With r2SCAN on r2SCAN+rVV10 geometries, we obtain for a surface O atom (bonded to H and 2 Zn; accepting an H bond from O; 0.2 Å above the adsorbate-free surface's top heavy atom) beside the adsorbed product of the step O-H* + In(NMe2)3 → O-In(NMe2)2* + HNMe2 on hydroxylated wurtzite ZnO(0001) surface with 5.6 OH per nm² in bridge sites (coverage 0.92 per nm²) (remark: the slab has an unscreened polarization field; the product may have lower forms) a Bader charge of O (ground state) of -1.28 e. Calculations on Mg on Ru's site in amorphous Ru72B28 (mean over sites) with PBEsol on r2SCAN geometries (remark: not checked against measurements; a learned potential made the glass) yield a substitution energy (against bulk Mg and bulk Ru) of 0.06 eV. With RPBE//rev-vdW-DF2, we obtain for the reaction Cu(acac)2(g) + 4 Al(CH3)3(g) → CuAl2(s) + 2 Al(acac)(CH3)2(g) + 8 CH3(g) (acac: acetylacetonate) (remark: this method missed its lab check, putting depositions too far uphill) an electronic reaction energy of 8.26 eV, a reaction free energy with each gas at 1 bar (200 °C) of 4.69 eV, a reaction free energy with each gas at 1 bar (300 °C) of 4.08 eV and a reaction free energy with each gas at 1 bar (400 °C) of 3.47 eV. With RPBE//rev-vdW-DF2, we obtain for the reaction Sc(acac)3* → Sc(CH3C(O)CHC(CH2)O)(acac)2* + H* on Al/Sc-terminated Al3Sc(111) precovered with 10.3 Sc per nm² (2.03 nm² cell, acac: acetylacetonate) (remark: the surface itself rearranges) an energy of the transition state relative to the gas-phase reactant of -5.74 eV. With HSE06 on r2SCAN geometries, we obtain for an O atom (bonded to 3 In and 1 Zn; to 2 In and 2 Zn without the defect; 2.03 Å from the defect) at an O vacancy (charge 0; the missing O was bonded to 1 In and 3 Zn; nearest metals Zn at 1.6 Å, In at 1.6 Å, Zn at 2.2 Å, Zn at 2.8 Å and In at 3.3 Å) in amorphous In-Zn oxide (In:Zn = 1:2) (remark: such values missed their lab check; a learned potential made the glass; it may ionize in a larger cell; the sign means little, as η is near 1) a quadrupole coupling C_Q of ¹⁷O of 2.60 MHz. With r2SCAN on r2SCAN+rVV10 geometries, we obtain for an unsupported 6-cation-layer ZrO2 (-111) slab cleaved from the monoclinic P21/c phase (with 2 H2O taken up on each face, doped with 1 La for Zr and 1 interstitial H per 44 Å² cell, dopants in the outermost cation layer) (remark: the same calculation in r2SCAN+rVV10 missed its lab check) a segregation energy from the film's middle (negative if favorable) of -1.511 eV per La. With RPBE//rev-vdW-DF2, we obtain for the reaction SiH2Cl2* → SiH2Cl* + Cl* on Si-terminated NiSi2(111) precovered with 1.7 PF3 per nm² (1.15 nm² cell) (remark: an adsorbed state may be short-lived; only an estimate, as no saddle converged) a reverse activation barrier from the separately adsorbed products of 1.72 eV. With r2SCAN, we obtain for an O atom (bonded to 1 In, 1 Ga and 2 Zn; 2.78 Å from the defect) at an O vacancy with one H 2.4 Å away (charge -1; as H on metal; the missing O was bonded to 3 Ga; the metals nearest to the vacant site are Ga at 1.4 Å, Zn at 2.0 Å, Ga at 2.3 Å, Zn at 3.0 Å and Ga at 3.2 Å) in amorphous indium gallium zinc oxide with an atomic ratio of In:Ga:Zn = 1:2:1 (remark: such values missed their lab check; a learned potential made the glass; metals trap two of the electrons, and in HSE06 such forms are almost never as stable as charge +1) a quadrupole coupling C_Q of ¹⁷O of -3.19 MHz and a field-gradient asymmetry η of 0.26. With harmonic transition-state theory on RPBE//rev-vdW-DF2, we obtain for the reaction Ni(CH2CHCH2)(Cp)* → Ni(CH2CHCH2)* + (Cp)* on Ni/Si-terminated NiSi(010) (axes b < a < c) a log10 of the backward rate constant in s⁻¹ (300 °C, per site at unit coverages) of -5.0 and a log10 of the reaction probability per collision from the gas (300 °C) of -2.5. Calculations on interstitial H near the interface of Al2O3 on Ge(001) (7.0 Å into the Ge from interface 2, the lower (001) face of Ge against Al2O3, bonded to 2 Ge at charge +1, bonded to 1 Ge at charge -1) with TASK (remark: one site in one model; shallow levels aren't counted) yield a stable charge with the Fermi level at the VBM of Ge of 1 e and a stable charge with the Fermi level at the CBM of Ge of -1 e. Calculations on substitutional defect Si_Ga in an unsupported GaTe sheet one monolayer thick with HSE06 (remark: such sites, shapes and spins missed their lab check) yield a net spin moment (charge +1) of 0.0 μB, a distance from the Si atom to its nearest neighbour, Ga (charge +1) of 2.45 Å, a Bader charge of the Si atom (charge +1) of 0.59 e, a net spin moment (charge 0) of 1 μB, a distance from the Si atom to its nearest neighbour, Ga (charge 0) of 2.48 Å and a Bader charge of the Si atom (charge 0) of 0.40 e. With RPBE//rev-vdW-DF2, we obtain for *CH2CCH2 → *CH2CCH + *H over Co(0001) (remark: the saddle is mainly another motion than the bond's breaking) an energy of the transition state relative to the gas-phase reactant of -0.34 eV. Calculations on oxygen interstitial near the heterointerface of an amorphous La2O3 film on amorphous SiO2 (4.4 Å into the amorphous La2O3 from interface 1, bonded to 2 La + 1 Si at charge +2, bonded to 2 La + 1 Si at charge -2) with TASK (remark: one site in one model; the defect moves or rebonds away from this site; its depth differs with its charge; the same calculation in HSE06 missed its lab check) yield a transition level above valence band of amorphous La2O3 (+2/0) of 0.57 eV. With PBEsol, we obtain for the band of the Si-O stretch of OH bonded to Si (mixed with the motion of the slab's own bonds; one mode per cell) at the reacting site after the step O-H* + (O)2Hf(C5H5)(NMe2)* → (O)3Hf(C5H5)* + HNMe2 (earlier: HfCp(NMe2)3 binds at O-H and loses NMe2 as HNMe2, then the grafted group loses NMe2 as HNMe2 to another O-H) on a-SiO2 with 4.1 surface OH sites per nm² (1.5 nm² cell) (remark: not checked against measurements; one small patch, and a learned potential made the glass; the product may have lower forms) an infrared intensity (per cell, field normal to the surface) of 0.2 km/mol. With PBEsol on HSE06 geometries, we obtain for Nb on Hf's site next to Sr on Hf's site in monoclinic HfO2 (space group P21/c) (charge -2, spin 1/2, about C1 symmetry, nucleus: O with 1 Nb at 2.04 Å and 2 Hf at 2.06 to 2.12 Å, 2.04 Å from the atom with the most spin) an isotropic ¹⁷O hyperfine coupling a of 3.59 MHz, an axial ¹⁷O hyperfine coupling b (A∥ = a + 2b) of -3.55 MHz and a net spin on the atom (in its Voronoi cell) of 0.037 electrons. Calculations on the removal of one surface atom as ZrO2(g) on initially bare ZrN(100), after adsorbing 7.2 O per nm² (0.84 nm² cell) with r2SCAN+rVV10 (remark: not checked against measurements; a rebuilt layer, which a real surface needn't reach; an upper bound; the slab may be too thin) yield a removal energy (at the easiest site found, with any ligands taken from the surface) of 9.36 eV.